DFT results

According to DFT (PBEsol), VW$_{2}$Ta$_{3}$ (space group No. 123) has an elastic constant C33 of 341.2 GPa, an elastic constant C44 of 57.68 GPa, a Poisson's ratio (Hill average) of 0.370, a longitudinal speed of sound in a polycrystal of 4.456 km/s, a transverse speed of sound in a polycrystal of 2.027 km/s and an elastic Debye temperature of 269.1 K.